SnGe4Te5 (space group R3m), temperature: 600, bands: hse06, doping: 19 by Boltzmann transport at a constant relaxation time (r²SCAN's bands fitted to HSE06's, with spin-orbit coupling) => Seebeck coefficient at 600 K and a hole concentration of 10¹⁹ cm⁻³ in the constant relaxation time approximation 304 uV/K, conductivity effective mass m*$_{c}$ for 10¹⁹ cm⁻³ p-type doping at 600 K 0.47 m0, N$_{v}$*K* for 10¹⁹ holes/cm³ at T = 600 K 1.3, p-type power factor maximised over carrier concentration at 600 K for a 10 fs scattering time 24.2 μW/(cm K²), maximum p-type power factor along the best axis at 600 K (τ = 10 fs) 25.9 μW/(cm K²), p-type power factor anisotropy at 600 K (best-axis peak over worst-axis value at the same doping) 1.4